- bilayer of WSSe (S-W-Se from the bottom) midway between AbA BaB and AbA CbC stacking, sites lettered from the bottom, anions in capitals: r2SCAN+rVV10 (remark: not checked against measurements) energy relative to AbA BaB stacking 21.82 meV per unit cell, interlayer gap Δz between the interfacial atomic planes 3.332 Å, out-of-plane potential difference (top minus bottom, in vacuum) 1367.1 mV
- bilayer of H-WSTe (Te-W-S from the bottom) on MoSe2 in AbA AcA stacking, sites lettered from the bottom, anions in capitals, strained to a common lattice: DFT-LDA (remark: not checked against measurements) energy relative to AbA BaB stacking 86.48 meV per unit cell, interlayer gap Δz between the interfacial atomic planes 3.913 Å, out-of-plane potential difference (top minus bottom, in vacuum) -1273.9 mV
- bilayer of MoSSe (Se-Mo-S from the bottom) on WSe2 midway between AbA BaB and AbA CbC stacking, sites lettered from the bottom, anions in capitals, strained to a common lattice: r2SCAN+rVV10 (remark: not checked against measurements) energy relative to AbA BaB stacking 23.47 meV per unit cell, interlayer gap Δz between the interfacial atomic planes 3.420 Å, out-of-plane potential difference (top minus bottom, in vacuum) -755.1 mV
- bilayer of WSSe (Se-W-S from the bottom) on MoSSe (S-Mo-Se from the bottom) with its upper layer shifted 5/6 of the cell's long diagonal from AbA AcA stacking, sites lettered from the bottom, anions in capitals, strained to a common lattice, AbA BaB is at 1/3: r2SCAN+rVV10 (remark: not checked against measurements) energy relative to AbA BaB stacking 48.53 meV per unit cell, interlayer gap Δz between the interfacial atomic planes 3.656 Å, out-of-plane potential difference (top minus bottom, in vacuum) 45.1 mV
- WSe2/H-WSTe heterobilayer (AbA CbC stacking, Janus layer Te–W–S, all listed bottom to top), sites lettered from the bottom, anions in capitals, strained to a common lattice: rev-vdW-DF2 (remark: not checked against measurements; sensitive to the choice of valence shells) energy relative to AbA BaB stacking 41.34 meV per unit cell, interlayer gap Δz between the interfacial atomic planes 3.542 Å
- bilayer of MoSSe (S-Mo-Se from the bottom) with its upper layer shifted 5/12 of the cell's long diagonal from AbA AcA stacking, sites lettered from the bottom, anions in capitals, AbA BaB is at 1/3: r2SCAN+rVV10 (remark: not checked against measurements) energy relative to AbA BaB stacking 9.72 meV per unit cell, interlayer gap Δz between the interfacial atomic planes 3.244 Å, out-of-plane potential difference (top minus bottom, in vacuum) 1396.2 mV
- antiparallel bilayer of WS2 midway between AbA BaB and AbA CbC stacking, sites lettered from the bottom, anions in capitals: rev-vdW-DF2 in Quantum ESPRESSO on VASP's geometries (remark: not checked against measurements; sensitive to the choice of valence shells) energy relative to AbA BaB stacking 21.40 meV per unit cell
- a bilayer of WSSe (S-W-Se from the bottom) on WSe2 in AbA AcA stacking, sites lettered from the bottom, anions in capitals, strained to a common lattice: DFT-LDA (remark: not checked against measurements) energy relative to AbA BaB stacking 70.73 meV per unit cell, interlayer gap Δz between the interfacial atomic planes 3.680 Å, out-of-plane potential difference (top minus bottom, in vacuum) 637.3 mV